DFT results

## tetragonal CuAl2 in I4/mcm, No. 140, freestanding 1.13 nm thick membrane with (110) surface orientation, made, 11 atomic layers, Al termination top and bottom, bulk-truncated d12(Al–Cu) = 0.77 Å
r2SCAN results
remark: not checked against measurements
energy per atom relative to the bulk crystal at 0 K (excess atoms referenced to Cu metal): 0.162 eV atom⁻¹
0 K surface excess energy per nominal area with a metallic Cu reservoir for off-stoichiometric atoms: 1.02 J m-2

## gas-phase dissociative ionization e⁻ + Cu(acac)(C2H4) → Cu(acac) + C2H4⁺ + 2 e⁻, acac: acetylacetonato
B2GP-PLYP-D3(BJ)//ωB97X-D3(BJ) results
remark: not checked against measurements
0 K thermochemical limit for the reaction: 11.99 eV